First-principles data

r²SCAN gives an In atom (bonded to 4 O and 1 H; to 6 O without the defect; 2.21 Å from the defect) at an O vacancy holding two H (charge +2; as one H on metal and a hydroxyl; the missing O was bonded to 2 In and 2 Zn; nearest metals Zn at 1.9 Å, Zn at 2.0 Å, In at 2.3 Å, In at 2.7 Å and Ga at 3.5 Å) in reduced-density amorphous InGaZnO4 (ρ = 5.24 g cm⁻³) (remark: not checked against measurements; a learned potential made the glass; without the cell's charged background, about 0.2 eV higher per unit of positive charge; with the core hole its sign may differ) an initial-state chemical shift of the In 1s binding energy from its mean in the defect-free film of 0.42 eV and an In 1s BE shift (initial state only, same atom, defective minus pristine) of 0.31 eV.

PBEsol ΔSCF on r2SCAN+rVV10 geometries predicts that a C atom (bonded to 2 H, N and C; one of 2 alike) of intact adsorbed HNEt2 on clean Si-Co-Si trilayer-terminated CoSi2(111) (surface concentration Γ = 0.91 nm⁻²) (remark: its lab check passed, but had no case like this) has a binding energy of the C 1s photoemission line (zero at the Fermi level, calibrated using one measured line) of 285.95 eV.

CCSD(T)//ωB97X-D3(BJ) gives the gas-phase ion-pair formation e⁻ + GeCp(OH) → Ge(OH)⁺ + Cp⁻ + e⁻ (remark: not checked against measurements) a thermochemical onset at 0 K of 7.90 eV.

optB88-vdW//rev-vdW-DF2 predicts that the reaction cyclo[CCHCHCHCH]* → CHCHCHCHC* on Si-terminated C54-TiSi2(111) (remark: the same calculation in rev-vdW-DF2 missed its lab check; the surface itself rearranges) has an activation barrier relative to the adsorbed reactant of 1.45 eV.

rev-vdW-DF2 predicts that the reaction CH3C(C)CC(CH)CH2* + O* → CH2C(C)CC(CH)CH2* + OH* on the Ru(10-15) surface has a d_TS(C-H), breaking bond of 1.44 Å, a d(H–O) at the transition state for the incipient bond of 1.33 Å, a ν_imag of the transition state (magnitude, slab frozen) of 1563 cm⁻¹, a Bader charge on the adsorbate in the transition state (net) of -2.08 e and a ΔE_ZPE‡ for the forward reaction of -0.16 eV.

r²SCAN gives the Cu_Ti defect in anatase (O2Ti) (remark: the spin is unsure; this charge state isn't settled) an on-site magnetic moment of Cu in the -1 charge state, integrated over the PAW sphere of 0.98 μB and an on-site magnetic moment of Cu in the -2 charge state, integrated over the PAW sphere of 0.67 μB.

ωB97M-V/SMD//B3LYP-D4 predicts that Si(OSiH3)2F–OSiH3 + H2O (aqueous Si–O cleavage assisted by H3PO4, SiO2 cluster model) (explicit solvation by 3 further H2O, 1 mol dm⁻³ etchant, by an associative mechanism) (remark: this method missed its lab check) has an activation free energy at 25 °C (largest rise from the reactants or any earlier minimum) of 67.0 kJ/mol, a log₁₀(k_TST/s⁻¹) per bond (25 °C, [etchant] = 1 M) of 1.0 and an Eyring log(k_2/M⁻¹ s⁻¹) per bond at 25 °C and infinite dilution of 1.0.

r2SCAN+rVV10 gives Y- and F-doped o-HfO2 (Pca2₁), Y on 12.5% of cation sites and F on 6.25% of anion sites (fully relaxed (zero stress), one Hf28Y4O60F4 SQS realization, single ferroelectric domain, Voigt axes 1 ∥ long lattice vector and 3 ∥ P counted from fluorite) (remark: not checked against measurements) an elastic stiffness C44 of 88 GPa, an elastic stiffness C55 of 90 GPa and an elastic stiffness C66 of 125 GPa.

r2SCAN-D4//ωB97X-D3(BJ) predicts that the gas-phase electron-impact dissociative ionization CF3CF2CH3 + e⁻ → CF3CF2CH2⁺ (rearranged) + H + 2e⁻ (parent molecule: 1,1,1,2,2-pentafluoropropane) has a thermochemical onset at 0 K of 12.39 eV.

harmonic transition-state theory on optB88-vdW//rev-vdW-DF2 gives the reaction CH2CC* + O* → CHCC* + OH* on the Ir(211) surface (remark: the same calculation in rev-vdW-DF2 missed its lab check on barriers) a log₁₀(k_1/s⁻¹), forward step, per site with θ = 1 for each adsorbed reactant, T = 200 °C of -7.7, a log₁₀(k_1/s⁻¹), forward step, per site with θ = 1 for each adsorbed reactant, T = 300 °C of -4.0, a log₁₀(k_1/s⁻¹), forward step, per site with θ = 1 for each adsorbed reactant, T = 400 °C of -1.4 and a log10 of the backward rate constant in site⁻¹ s⁻¹ at 300 °C and unit coverages of 0.8.

HSE06 gives V_O in a-In-Ga-Zn-O (In:Ga:Zn = 5:1:6) (realization no. 3 of the 162-atom cell, electron chemical potential at the CBM, atomic reference ½O2) (remark: a learned potential made the glass; not checked against measurements; the highest saddle's energy is only estimated; corrected for the glass's own relaxation) an E_f + E_m (lowest formation energy, long-range migration barrier), q = +2 of 2.87 eV.

PBE0-D3(BJ) gives gaseous [Ge(NMe2)2]2 a r_min(Ge–N), centre to ligand of 1.859 Å, a r_max(Ge–N), central atom to ligand of 2.096 Å, an IAO atomic charge at the Ge center of 0.50 e, a QTAIM atomic charge q(Ge) at the central atom of 1.11 e and a d(M···M), M = central atom of 3.140 Å.

transition-state theory on r2SCAN+rVV10 predicts that the ligand transfer O* + SOCl2 → O-SOCl* + Cl*, which hands Cl to a top Y atom (originally bonded to 5 O) on clean Y2O3(111) surface of the bixbyite phase (periodic surface cell, 1.94 nm² in area) (remark: not checked against measurements; a lower path may exist) has a log10 k (k in s⁻¹) at 150 °C, starting from the adsorbed state of 6.1, a log10 k (k in s⁻¹) at 250 °C, starting from the adsorbed state of 7.3 and a log10 k (k in s⁻¹) at 350 °C, starting from the adsorbed state of 8.1.

a collision-limit estimate on r2SCAN-D4//PBE0-D3(BJ) gives the gas-phase reaction Cr(C6H6)2 → Cr(C6H6) + C6H6 (remark: not checked against measurements) an upper limit of log10 k∞ (k∞ in s⁻¹) at 200 °C of -4.9, an upper limit of log10 k∞ (k∞ in s⁻¹) at 300 °C of -0.2 and an upper limit of log10 k∞ (k∞ in s⁻¹) at 400 °C of 3.0.

B2GP-PLYP-D3(BJ)//ωB97X-D3(BJ) predicts that the gas-phase dissociative ionization e⁻ + Mg(vinyl)Cl → Mg(vinyl) + Cl⁺ + 2 e⁻ (remark: not checked against measurements) has a thermochemical onset at 0 K of 17.70 eV.

scalar-relativistic MP2 gives a free pair of neutral vanadium and xenon atoms (lowest state found, referenced to the free atoms) (remark: not checked against measurements) a two-body interaction energy at 0.9 Å separation of 272.6 eV, a two-body interaction energy at 1 Å separation of 182.1 eV, a two-body interaction energy at 1.1 Å separation of 120.8 eV, a two-body interaction energy at 1.2 Å separation of 81.52 eV, a two-body interaction energy at 1.3 Å separation of 55.32 eV and a two-body interaction energy at 1.4 Å separation of 38.06 eV.

RPBE//rev-vdW-DF2 predicts that SiCl2CH3* → SiClCH3* + Cl* on the Si-terminated tetragonal WSi2(112) surface (remark: not checked against measurements) has a ΔE of reaction with adsorbates at infinite separation of -0.17 eV.

r²SCAN predicts that an O atom (bonded to 3 Ga; 3.45 Å from the defect) at interstitial H (charge -1; as H on metal; nearest metals Ga at 1.6 Å, Ga at 2.6 Å, Ga at 3.1 Å, Ga at 3.2 Å and Ga at 3.3 Å) in amorphous In-Ga oxide (In:Ga = 1:5) (remark: not checked against measurements; a learned potential made the glass; usually not the lowest form at this charge; without the cell's charged background, about 0.2 eV higher per unit of positive charge; with the core hole its sign may differ) has an initial-state chemical shift of the O 1s binding energy from its mean in the defect-free film of 0.32 eV and an O 1s BE shift (initial state only, same atom, defective minus pristine) of 0.42 eV.

r2SCAN on r2SCAN+rVV10 geometries gives a Cl atom (in Cl2H2NSi; bonded to Si; one of 2 alike) of the adsorbed product of the step N-SiCl3* + NH3 → N-SiCl2(NH2)* + HCl (earlier: SiCl4 binds at N-H and loses Cl as HCl) on NH2/NH-terminated β-Si3N4(0001) with 6.0 NH2 nm⁻² and 6.0 NH nm⁻² (surface concentration Γ = 0.67 nm⁻²) (remark: the product may have lower forms) a Bader effective charge of chlorine in the ground state of -0.78 e, a Bader charge of Cl with the core hole (hole charge included) of 0.01 e, an adsorbate's uptake of Bader electrons in response to core ionisation (overstates the charge transfer) of 0.12 and a spread of the Cl 2p3/2 initial-state shifts across like atoms (highest minus lowest) of 0.08 eV.

LDA gives P42/nmc tetragonal ZrO2, Zn on 3.12% of cation sites, compensating O vacancies on 1.56% of O sites (unstressed, disorder represented by a single Zr31ZnO63 quasirandom cell) (remark: not checked against measurements) an orientationally averaged ε_∞ of 5.54.

r²SCAN predicts that layered hexagonal AlN alloyed with Zn and Si (8.33% and 8.33% of the cation sublattice, respectively), flat layers imposed (lattice-matched in plane to wurtzite (0001), biaxially strained by -1%, one SQS supercell (Al40Zn4Si4N48)) (remark: not checked against measurements) has a unit-cell dimension a of 3.074 Å and a unit-cell edge c of 4.569 Å.

RPBE//rev-vdW-DF2 predicts that cyclo[CH2CH2CHCHCH](ads) on HfSi(210) (Si-terminated, axis convention b < c < a) (remark: the same calculation in rev-vdW-DF2 missed its lab check) has a ΔE_form (ref. CH4(g) and H2(g)) of 6.25 eV.

LAK with a full core hole on r2SCAN geometries gives the mean spectrum of 8 random O atoms in amorphous In-Ga-O with In:Ga = 3:1 (melt-quench model no. 3, without defects, 1 eV smearing, energy calibration from the experimental ZnO peak position) (remark: not checked against measurements; a learned potential made the glass) a X-ray absorption cross-section σ at O K-edge peak 1 of 2 of 1.00 Mb and an O K-edge XANES peak height (absolute cross section, 2nd of 2 peaks) of 0.63 Mb.

LAK + Boltzmann transport with a constant mean free path predicts that LaNiSn (Pnma, No. 62) (structure optimized with r2SCAN, axes chosen so that a > c > b) (remark: not checked against measurements) has a transverse orbital magnetoresistance Δρ/ρ at Bλ = 100 T nm (averaged over three axes) of 2.1 %, a transverse orbital magnetoresistance Δρ/ρ at Bλ = 1000 T nm (averaged over three axes) of 54 %, an orbital LMR at B × MFP = 100 T nm (mean of three axes) of 1.3 % and an orbital LMR at B × MFP = 1000 T nm (mean of three axes) of 26 %.

rev-vdW-DF2 predicts that the elementary step SiCl3OC(CH3)(CHC(CH3)(O))* → SiCl2OC(CH3)(CHC(CH3)(O))* + Cl* over the Ni/Si-terminated NiSi(111) slab (remark: this method missed its lab check; a lower, chelated state may have been missed; the saddle is mainly another motion than the bond's breaking) has an activation barrier relative to the adsorbed reactant of 0.91 eV.

r2SCAN+rVV10 gives SiH3 adsorbed on a bare RuAl(110) slab (molecular adsorption, coverage 1.00 nm⁻²) (remark: partly dissociated, with a bond stretched by over 18%; at best metastable, as a reacted form is lower in r2SCAN+rVV10) a shortest bond length between an Si atom of the adsorbate and an Ru atom of the surface of 2.58 Å, a shortest bond length between an Si atom of the adsorbate and an Al atom of the surface of 2.60 Å, a shortest bond length between an H atom of the adsorbate and an Ru atom of the surface of 1.69 Å and a largest change in Si-H bond length on adsorption of 0.275 Å.

PBE0-D3(BJ)//ωB97X-D3(BJ) predicts that gaseous NBr (name: nitrogen monobromide) (remark: not checked against measurements) has a VIE of 10.78 eV, a first adiabatic ionization energy of 10.61 eV, an electron affinity (vertical) of 0.67 eV, an adiabatic EA with the anion optimized to a complex of weakly interacting fragments of 1.09 eV and a VDE (anion optimizes to a loose complex of fragments) of 3.27 eV.

r2SCAN+rVV10 predicts that the reaction Al-N + HBr → Al-Br + H-N of one molecule with one Al-N bond in a-AlN (for one 1.86 Å bond chosen for a low-energy transition state, attacked Al bonded to 4 N, leaving N bonded to 4 Al at 86°, 107° and 162° to that bond) (remark: this method missed its lab check on reaction energies; a learned potential made the glass; other bonds change too; the search is unsure in glasses with a metal; the molecule falls apart with no barrier; the attacked bond doesn't fully break) has a Gibbs free energy of reaction at 25 °C with each gas at 1 bar of 0.77 eV, a Gibbs free energy of reaction at 400 °C with each gas at 1 bar of 1.40 eV and a Gibbs free energy of reaction at 900 °C with each gas at 1 bar of 2.22 eV.

harmonic transition-state theory on r2SCAN+rVV10//rev-vdW-DF2 gives CH3CHC* → CH3CC* + H* on Al/Co-terminated CoAl(110) (remark: the same calculation in rev-vdW-DF2 missed its lab check on barriers; the slab's lower magnetic state isn't used) a 200 °C forward rate constant, log10(k/s⁻¹) of 6.8, a 300 °C forward rate constant, log10(k/s⁻¹) of 8.0, a 400 °C forward rate constant, log10(k/s⁻¹) of 8.9 and a log10 of the backward rate constant in site⁻¹ s⁻¹ at 300 °C and unit coverages of 4.2.

HSE06 ΔSCF on r2SCAN+rVV10 geometries gives an N atom (in C4H11HfN2; bonded to 2 C and Hf, and to Hf of the surface; N-C 1.47 to 1.48 Å, N-Hf 2.16 Å, N-surface Hf 2.55 Å) of the adsorbed product of the step O-Hf(NMe2)3* → O-Hf(NMe2)(NMeCH2)* + HNMe2 (earlier: Hf(NMe2)4 binds at O-H and loses NMe2 as HNMe2) on hydroxyl-covered monoclinic HfO2(-111) with OH densities of 2.3 nm⁻² (terminal) and 2.3 nm⁻² (bridging) (surface concentration Γ = 0.76 nm⁻²) (remark: not checked against measurements; the product may have lower forms) a shift of the nitrogen 1s binding energy from that of nitrogen bonded to 2 C and one Hf in tetrakis(dimethylamino)hafnium vapour of 0.43 eV.

rev-vdW-DF2 gives the reaction CH* → C* + H* on Si-terminated MnP-type RhSi(011) (axes b < a < c) (remark: not checked against measurements) a ΔE of reaction with adsorbates at infinite separation of 0.65 eV.

CCSD(T)//ωB97X-D3(BJ) gives the gas-phase dissociative ionization e⁻ + ScH(NHMe)2 → ScH(NHMe) + NHMe⁺ (rearranged) + 2 e⁻ (remark: not checked against measurements) a thermochemical onset at 0 K of 10.20 eV.